r2SCAN+rVV10 run on SiH3(OH) adsorption complex on clean Cu(111), coverage 1.14 × 10¹⁴ cm⁻², molecular state (remark: at best metastable, as a reacted form is lower in r2SCAN+rVV10) finished: Bader net charge on the adsorbed molecule or its fragments = -0.04 e, adsorbate-induced work function change = 0.04 eV
r2SCAN+rVV10 run on clean Mo(110), Mo(CO)6 adsorbed on a full inhibitor layer of trimethylamine (bound by NMe3 → C3H8N* + ½ H2; 3.3 per nm²), less one molecule per cell,, 1.54 nm² surface unit cell finished: shortest adsorbate–surface O–Mo distance (O of the adsorbate, Mo of the surface) = 2.22 Å, z-position of the precursor Mo relative to the top heavy atom of the undisturbed layer = 2.1 Å, net Bader charge of the adsorbed molecule = -0.37 e
RPBE//rev-vdW-DF2 run on H(ads) on Ru(0001) with an existing CN coverage of 2.0 nm⁻², 1.02 nm² surface supercell (remark: the same calculation in rev-vdW-DF2 missed its lab check on clean surfaces) finished: ΔEf (vs. H2(g)) = -0.42 eV, coverage-induced change in adsorption energy from the clean surface (positive if weaker) = 0.05 eV
collision-limit rate theory on CCSD(T)//ωB97X-D3(BJ) run on gas-phase ligand exchange between TiF4 and Al(CH3)2Cl to form TiClF3 and Al(CH3)2F (remark: not checked against measurements; no saddle was found, and the real rate may be far lower) finished: log10 of an upper limit on the rate constant (cm³ molecule⁻¹ s⁻¹) at 100 °C in the high-pressure limit = -9.6, log10 of an upper limit on the rate constant (cm³ molecule⁻¹ s⁻¹) at 200 °C in the high-pressure limit = -9.5, log10 of an upper limit on the rate constant (cm³ molecule⁻¹ s⁻¹) at 300 °C in the high-pressure limit = -9.5, log10 of an upper limit on the rate constant (cm³ molecule⁻¹ s⁻¹) at 400 °C in the high-pressure limit = -9.4
r2SCAN+rVV10 run on a free-standing (001) film of 6 cation layers cut from polar orthorhombic (Pca21) HfO2, polar axis c, with 1 × (O replaced by 2 Cl) on each face per 26 Å² cell, faces named by its polarization as cut (remark: not checked against measurements; the film left that phase as it relaxed, and what it became depends on the search) finished: mean nearest-neighbor cation–anion distance in cation layer 1 from the polarization's positive face = 2.155 Å, mean nearest-neighbor cation–anion distance in cation layer 2 from the polarization's positive face = 2.108 Å, mean nearest-neighbor cation–anion distance in cation layer 3 from the polarization's positive face = 2.113 Å, mean nearest-neighbor cation–anion distance in cation layer 4 from the polarization's positive face = 2.110 Å, mean nearest-neighbor cation–anion distance in cation layer 5 from the polarization's positive face = 2.106 Å, mean nearest-neighbor cation–anion distance in cation layer 6 from the polarization's positive face = 2.159 Å
ωB97M-V//r2SCAN+rVV10 run on a-SiO2 with an OH site density of 4.1 sites/nm², reaction O-H* + HfCl4 → O-HfCl3* + HCl at a full inhibitor layer of 2,2,6,6-tetramethyl-3,5-heptanedione (enol) (bound by Hthd + OH* → C11H19O2* + H2O; 1.4 per nm²), 1.45 nm² surface unit cell (remark: not checked against measurements; a higher saddle may lie on the way; an unconfirmed saddle; one patch of a glass that a learned potential made; the reference layer relaxed to a lower form; the slab has a lower form) finished: ETS relative to the separated reactants = -0.57 eV, activation energy from the adsorbed state = 0.55 eV, shift of the transition-state energy by the inhibitor, inhibited less uninhibited surface, each at its best site = 0.14 eV
HSE06 on r2SCAN geometries run on a-InGaZnO4 (cooling rate 3 K/ps), O atom (bonded to 1 In, 1 Ga and 1 Zn; 2.73 Å from the defect) at an O vacancy (charge 0; the missing O was bonded to 1 In, 1 Ga and 2 Zn; nearest metals Ga at 1.5 Å, Zn at 1.5 Å, In at 2.2 Å, Zn at 2.5 Å and Zn at 3.6 Å) (remark: such values missed their lab check; a learned potential made the glass) finished: ¹⁷O quadrupolar coupling constant C_Q = 6.11 MHz
PBEsol run on (100) boundary between ferroelectric domains with polarizations 180° apart in tetragonal BaTiO3, with a and b clamped to SrTiO3 (remark: not checked against measurements) finished: domain wall energy = 16.2 mJ/m², activation energy per unit area for moving the entire domain wall one step = 59.9 mJ/m², polarization change across the domain wall = 83.7 μC cm⁻²
TASK run on CrB-type TaB (remark: not checked against measurements) finished: ballistic conductance per unit area across the (001) plane = 0.554 ×10¹⁵ S/m², ballistic conductance per unit area across the (100) plane = 0.439 ×10¹⁵ S/m², ballistic conductance per unit area across the (010) plane = 0.548 ×10¹⁵ S/m², ballistic conductance per unit area across the (110) plane = 0.456 ×10¹⁵ S/m², ballistic conductance per unit area across the (101) plane = 0.483 ×10¹⁵ S/m², ballistic conductance per unit area across the (011) plane = 0.556 ×10¹⁵ S/m²
PBEsol run on wurtzite AlN with B on 20.8% of the cation sites, stress-free, one quasi-random Al38B10N48 cell (remark: the same calculation in r2SCAN+rVV10 missed its lab check) finished: kt² = 3.9 %
r2SCAN-D4//ωB97X-D3(BJ) run on electron-induced dipolar dissociation of gaseous LuF3 into F⁻ and LuF2⁺ (remark: not checked against measurements) finished: thermodynamic energy threshold E_thr at 0 K = 10.14 eV
binary-encounter-Bethe (BEB) theory on Hartree-Fock orbitals with an ωB97M-V threshold run on gaseous AlMe2(O2CH), name: (formato)dimethylaluminium (remark: not checked against measurements) finished: electron collisional ionisation rate coefficient in a Maxwellian plasma with kT_e = 2 eV = 2e-16 m³/s, electron collisional ionisation rate coefficient in a Maxwellian plasma with kT_e = 3 eV = 1.9e-15 m³/s, electron collisional ionisation rate coefficient in a Maxwellian plasma with kT_e = 5 eV = 1.4e-14 m³/s, electron collisional ionisation rate coefficient in a Maxwellian plasma with kT_e = 10 eV = 7.9e-14 m³/s
r²SCAN run on diamond cubic Si [Fd-3m], Sb on Si's site next to interstitial H, charge 0, C3v symmetry, atom: the defect's H, with 1 Si as neighbours finished: single-atom spring constant k_max along the stiffest direction with all other atoms clamped = 10.9 eV/Å², self-force constant along the middle principal axis with the rest of the lattice frozen = 2.37 eV/Å², self-force constant along the softest principal axis with the rest of the lattice frozen = 2.36 eV/Å², harmonic zero-point energy difference (H minus D) = 59 meV
r2SCAN+rVV10 run on MgCp2 adsorbed on bare AlN(10-10), coverage 1.08 per nm², intact (remark: not checked against measurements; partly dissociated, with a bond stretched by over 18%) finished: Ead (negative values indicate attraction to the surface) = -3.49 eV
r2SCAN+rVV10 run on fluorinated α-Al2O3 (0001) surface with an F coverage of 15.3 nm⁻², reaction Al* + 3 F* + 2 HCl(g) → Al vacancy + AlFCl2(g) + 2 HF(g) at a top Al atom (originally bonded to 3 O and 3 F), surface unit cell of 1.37 nm² (remark: this method missed its lab check on which materials etch) finished: overall reaction energy per removed atom = 5.29 eV
r²SCAN run on amorphous Ga-Zn oxide (Ga:Zn = 5:1), O atom (bonded to 3 Ga; 2.80 Å from the defect) at an O vacancy (charge 0; the missing O was bonded to 2 Ga and 2 Zn; nearest metals Zn at 1.6 Å, Ga at 1.6 Å, Zn at 2.2 Å, Ga at 2.3 Å and Ga at 3.2 Å) (remark: not checked against measurements; a learned potential made the glass; with the core hole its sign may differ) finished: ΔEB(O 1s, initial state) with respect to the pristine-film O average = 0.90 eV, O 1s binding energy shift in the initial-state approximation, relative to the same atom without the defect = 0.55 eV